[LDA] perovskite-structured LaAlO3, film with +2% biaxial strain in the (111) plane, R-3c symmetry, pseudocubic frame with a ≤ b ≤ c, single-domain state at constant strain and 0 K (remark: not checked against measurements): permittivity between fields of ±1 MV/cm (normal to the film) = 27.7, polarization induced by 1 MV/cm (normal to the film) = 2.37 μC/cm², energy density stored at 1 MV/cm (normal to the film) = 1.18 J/cm³
[LDA] rutile TiO2 with 1 Al for Ti and 1 F for O in 8 formula units, lowest arrangement found, stress-free, space group Cm, the ideal rutile cell's axes a ≤ b, single domain at 0 K and fixed strain (remark: the same calculation in r2SCAN+rVV10 missed its lab check; undoped rutile TiO2 comes out much too soft): permittivity between fields of ±1 MV/cm (along c) = 108, polarization induced by 1 MV/cm (along c, in the stiffer sense) = 9.15 μC/cm², energy density stored at 1 MV/cm (along c, in the stiffer sense) = 4.38 J/cm³, polarization induced by 1 MV/cm (along c, in the softer sense) = 9.83 μC/cm², energy density stored at 1 MV/cm (along c, in the softer sense) = 4.83 J/cm³
[PBEsol] TiO2 in its rutile form, (101) film at +0.5% biaxial strain, space group P1, the ideal rutile cell's axes, single domain at 0 K and fixed strain (remark: the same calculation in r2SCAN+rVV10 missed its lab check; its symmetry isn't settled; undoped rutile TiO2 comes out much too soft): permittivity between fields of ±1 MV/cm (normal to the film) = 386, polarization induced by 1 MV/cm (normal to the film, in the stiffer sense) = 33.99 μC/cm², energy density stored at 1 MV/cm (normal to the film, in the stiffer sense) = 11.06 J/cm³
[PBEsol] Ruddlesden-Popper phase Ca2TiO4, (001) film at 0% biaxial strain, space group Pbca, the ideal Ruddlesden-Popper cell's axes a ≤ b, single domain at 0 K and fixed strain (remark: the same calculation in r2SCAN+rVV10 missed its lab check): permittivity between fields of ±1 MV/cm (normal to the film) = 18.6, polarization induced by 1 MV/cm (normal to the film) = 1.56 μC/cm², energy density stored at 1 MV/cm (normal to the film) = 0.78 J/cm³